DFT results

crystal & system & theory & remark & result \\
\hline
Cl-terminated Si$_{0.5}$Ge$_{0.5}$(100)-(2×1) with one Cl per dimer atom & etch step (*Ge)2SiCl2 → the surface without it + SiCl2(g) (SiCl2 leaving; once the site has reacted with 1 HCl), at the Si that starts bonded to Cl at 2.05, Cl at 2.07, Ge at 2.40 and Ge at 2.41 Å, whose 2.41 Å bond breaks, whose 2.40 Å bond breaks, 1.22 nm² cell & HSE06-D3(BJ)//r2SCAN+rVV10 & r2SCAN+rVV10 missed its lab check on desorption; includes the strain of a crowded layer; one random arrangement of the alloy & reaction energy ΔE with the products at infinite separation 2.82 eV; desorption energy E$_{des}$ of the volatile product 0.92 eV \\
reaction Cu(acac)* → Cu(CH3C(O)CHC(CH2)O)* + H* on Al/Cu-terminated η2-CuAl(001) (axes b < c < a) & acac: acetylacetonate & r2SCAN+rVV10//rev-vdW-DF2 & this method puts whole depositions too far uphill & reaction energy with each species adsorbed separately -0.32 eV \\
the reaction AlH(CH2CHCH2)* → Al(CH2CHCH2)* + H* on Al-terminated Ni2Al3(10-11) & - & optB88-vdW//rev-vdW-DF2 & this method puts whole depositions too far uphill & reaction energy with each species adsorbed separately 0.11 eV \\
B- and P-doped silica glass with B:P:Si = 3:2:14 (simulated as Si$_{28}$B$_6$P$_4$O$_{75}$) & reaction P=O + HCl → P(Cl)-OH of one molecule with one P=O bond, at one 1.46 Å bond picked as typical, with the attacked P bonded to 4 O, and the double bond's O to 1 P & r2SCAN on r2SCAN+rVV10 geometries & the same calculation in r2SCAN+rVV10 missed its lab check on reaction energies; the glass is a bond-switching model; the molecule splits at another bond first & product-state energy with the free molecule plus empty glass as the zero of energy (negative = more stable) 1.11 eV \\
the reaction CH3C(CH3)N* → CH3C(CH2)N* + H* on Ni/Si-terminated NiSi(010) (axes b < a < c) & - & optB88-vdW//rev-vdW-DF2 & not checked against measurements & reaction energy with each species adsorbed separately -0.12 eV \\
hydroxylated m-HfO$_2$($\bar{1}$11) slab carrying 2.3 terminal OH and 2.3 bridging OH groups per square nanometre & reaction O-H* + GeF4 → O-GeF3* + HF (first ligand exchange), cell area 1.31 nm² & HSE06-D3(BJ)//r2SCAN+rVV10 & not checked against measurements & reaction energy after byproduct desorption, relative to the separated reactants -1.85 eV; E(adsorbed products before desorption) − E(separated reactants) -2.51 eV; volatile by-product desorption energy 0.67 eV \\
Si(110), with one H on each top Si atom & etch step (*Si)(*SiH)Si(OH)2 + OH(g) → (*SiH)Si(OH)3 + *Si• (OH• breaking the Si-Si back bond; once the site has reacted with 1 H2O), 1.25 nm² cell & HSE06-D3(BJ)//r2SCAN+rVV10 & not checked against measurements & reaction energy relative to the separated reactants -3.37 eV \\
Ge(100)-(2×1), with one H on each dimer atom & etch step (*Ge)GeF3 + F(g) → *Ge• + GeF4(g) (F• breaking the last Ge-Ge back bond; once the site has reacted with 2 HF), 1.28 nm² cell & rev-vdW-DF2//r2SCAN+rVV10 & not checked against measurements & reaction energy ΔE = E(separated products) − E(separated reactants) -2.87 eV \\
CCHCH$_2$CHCCH$_2$CH$_2$CO* dissociation to CCHCH$_2$CHCCHCH$_2$CO* + H* at the (111) surface of platinum & - & RPBE//rev-vdW-DF2 & not checked against measurements & reaction energy with each species adsorbed separately 0.16 eV \\
a-Si$_3$N$_4$ with 4.3 NH$_2$/nm² and 4.3 NH/nm² & etch step (*N)Si(OH)3 + H2O(g) → *NH + Si(OH)4(g) (H2O breaking the last Si-N back bond, with a neighbouring group of the surface as the proton's relay; once the site has reacted with 2 H2O), at the silicon atom originally bound to oxygen at 1.62, 1.64 and 1.64 Å and to nitrogen at 1.75 Å, with the 1.75 Å bond being cleaved, 1.16 nm² slab model & rev-vdW-DF2//r2SCAN+rVV10 & not checked against measurements; its edge-sharing tetrahedra may be unusually reactive; one patch of a glass that a learned potential made; one site of one small amorphous model; the surface is metastable, as it has a lower form & reaction energy ΔE$_r$ (free reactants → free products) 0.07 eV; ΔE$_{rxn}$ from isolated reactants to adsorbed products (before desorption) -0.83 eV; desorption energy E$_{des}$ of the volatile product 0.90 eV \\
the reaction Al(CH3)3Cl* + TiCl3* → Al(CH3)2Cl* + Ti(CH3)Cl3* on Al-terminated Al3Ti(110) & - & r2SCAN+rVV10//rev-vdW-DF2 & this method puts whole depositions too far uphill; may include the slab's own magnetism; an adsorbate has partly split & reaction energy with each species adsorbed separately -0.59 eV \\
dissociation of Mo(NH$_2$)(PF$_3$)* into Mo(PF$_3$)* and NH$_2$* on Mo/N-terminated β-Mo$_2$N(001) & - & RPBE//rev-vdW-DF2 & this method puts whole depositions too far uphill & reaction energy with each species adsorbed separately 0.70 eV \\